DFT results

## Ga2Ca2O5 (Ima2, orthorhombic), (010) slab
RPBE results
remark: on (010), C next to Ga, H to O
RPBE dissociative adsorption energy of CH4 (adjacent fragments): -0.23 eV

## chalcopyrite magnesium silicon arsenide, (110) slab
RPBE results
remark: on (110), C next to Si, H to As
RPBE dissociative adsorption energy of CH4 (adjacent fragments): 0.08 eV

## VHfAs (Pnma, orthorhombic), (210) slab
RPBE results
remark: on (210), next to Hf and V
RPBE dissociative adsorption energy of CH4 (adjacent fragments): -0.55 eV